Task: estimate the LDA result for InAlN2 [No. 8] (+3% uniaxial strain along [100], other dimensions held).
Answer: energy relative to the unstrained cell 9.210 meV/atom and uniaxial stress, positive in tension 8.325 GPa

Q: What does GFN1-xTB (tight binding) give for SiGe3C4 [No. 215] (-1.5% biaxial strain in the (111) plane)?
A: The energy relative to the unstrained cell is 7.127 meV/atom and the mean in-plane stress, positive in tension is -6.479 GPa.

Task: estimate the PBE result for Mg3ZnO4 [No. 12] (+1.5% biaxial strain in the (001) plane, other dimensions held).
Answer: energy relative to the unstrained cell 4.545 meV/atom and mean in-plane stress, positive in tension 5.175 GPa

Q: What does PBE give for Na2AgCuO4 [No. 38] (+0.5% biaxial strain in the (100) plane)?
A: The energy relative to the unstrained cell is 0.083 meV/atom and the mean in-plane stress, positive in tension is 0.426 GPa.

Q: What does SevenNet-l3i5 (machine-learned potential) give for GaAl3As4 [No. 10] (+2% biaxial strain in the (100) plane, other dimensions held)?
A: The energy relative to the unstrained cell is 6.575 meV/atom and the mean in-plane stress, positive in tension is 2.674 GPa.

Q: What does PBEsol give for TaNbN2 [No. 44] (-1.5% biaxial strain in the (001) plane)?
A: The energy relative to the unstrained cell is 13.66 meV/atom and the mean in-plane stress, positive in tension is -13.56 GPa.

Task: estimate the GFN1-xTB (tight binding) result for Ge3Si7 [No. 44] (-1.6% biaxial strain in the (001) plane).
Answer: energy relative to the unstrained cell 4.630 meV/atom and mean in-plane stress, positive in tension -2.083 GPa

Task: estimate the PBE result for ZrPbS [No. 129] (-3% biaxial strain in the (001) plane) (remark: doubtful: it includes the strain energy of another functional's geometry).
Answer: energy relative to the unstrained cell 55.49 meV/atom

Task: estimate the PBE+D3 result for Cs2O [No. 166] (+4.5% shear strain between [0001] and [1-100]).
Answer: energy relative to the unstrained cell 0.519 meV/atom and shear stress 0.108 GPa

Q: What does PET-OMat-S (machine-learned potential) give for PdNiGeSi [No. 99] (-1.6% biaxial strain in the (100) plane)?
A: The energy relative to the unstrained cell is 2.396 meV/atom and the mean in-plane stress, positive in tension is -1.857 GPa.

Task: estimate the r2SCAN result for GaAlPSb [No. 25] (-1% biaxial strain in the (010) plane).
Answer: energy relative to the unstrained cell 2.254 meV/atom and mean in-plane stress, positive in tension -1.490 GPa

Q: What does Tersoff (force field) give for 8H-SiC [P63mc] (+1.5% uniaxial strain along [11-20], other dimensions held)?
A: The energy relative to the unstrained cell is 3.471 meV/atom and the uniaxial stress, positive in tension is 7.088 GPa.

Task: estimate the PET-OMat-S (machine-learned potential) result for CuBiOTe [No. 129] (+1% biaxial strain in the (001) plane).
Answer: energy relative to the unstrained cell 1.529 meV/atom and mean in-plane stress, positive in tension 1.218 GPa

Q: What does SevenNet-0 (machine-learned potential) give for Ge2SSe3 [No. 5] (+1.2% biaxial strain in the (001) plane)?
A: The energy relative to the unstrained cell is 0.678 meV/atom and the mean in-plane stress, positive in tension is 0.313 GPa.

Task: estimate the rSCAN result for Li5TaO5 [No. 12] (-0.8% uniaxial strain along [100]).
Answer: energy relative to the unstrained cell 0.386 meV/atom and uniaxial stress, positive in tension -1.275 GPa

Q: What does PBEsol give for a free-standing 2D crystal of Ni2PClBr2 (+1.5% uniaxial strain in its plane, at right angles to a shortest lattice vector) (remark: doubtful)?
A: The energy relative to the unstrained cell is 0.935 meV/atom.